Computed values

Within r²SCAN, Ni3Cu4Zn2 in C2/m, no. 12 is found to have a reflectance (450 nm) of 57 %, a reflectance (550 nm) of 57 %, a reflectance (633 nm) of 61 % and a reflectance (650 nm) of 62 %. Y12Cu6Sn in Im-3, no. 204 was studied in r²SCAN, where its mean Bader charge (Y) equals 1.26 e, its mean Bader charge (Cu) equals -1.90 e and its mean Bader charge (Sn) equals -2.49 e. NiSb(PO4)2 in P2_1/m, no. 11 was studied in r2SCAN+U shifted to the HSE06 gap, where its refractive index at long wavelengths equals 2.70, its electronic permittivity equals 7.28, its birefringence at long wavelengths equals 1.696, its birefringence at 589 nm equals 1.771, its onset of direct absorption at 1 per μm equals 1.10 eV and its calculated onset above band gap equals 0.05 eV. C20H40CoN4O12 in P-1, no. 2 was studied in r2SCAN+rVV10 shifted to the HSE06 gap, where its refractive index at 589 nm (at 17° from b) equals 1.55, its refractive index at 589 nm (at 23° from a) equals 1.58 and its refractive index at 589 nm (at 31° from c) equals 1.71. Within r2SCAN+U+rVV10, NaAgMnBr6 in P312 is found to have an electrons per atom (filled shells, Ag 4d) of 9.5, a band centre from the valence band top (filled shells, Ag 4d) of -3.91 eV, an electrons per atom (filled shells, Mn 3d) of 5.2, a band centre from the valence band top (filled shells, Mn 3d) of -3.25 eV, an electrons per atom (filled shells, Br 4p) of 5.5 and a band centre from the valence band top (filled shells, Br 4p) of -1.88 eV. Fe2Rh6Pt in C2/m was studied in r²SCAN, where its nearest neighbours (Fe–Rh) equals 2.65 Å, its nearest neighbours (Rh–Rh) equals 2.66 Å and its nearest neighbours (Rh–Pt) equals 2.68 Å. Ca3(SeO3)2Cl2 in C2, no. 5 was studied in r²SCAN, where its energy above hull equals 0.0 meV/atom, its cohesive energy equals 4.61 eV/atom and its density equals 3.39 g/cm³. Experimentally, SrRuO3 (perovskite, Pnma) has an ordered moment of 1.4 μB (for Ru, neutron diffraction). SrRuO3 in P63mc was studied in HSE06, where its sizes of the largest moments within atomic spheres (Ru) equals 0.83 μB and its sizes of the largest moments within atomic spheres (O) equals 0.11 μB.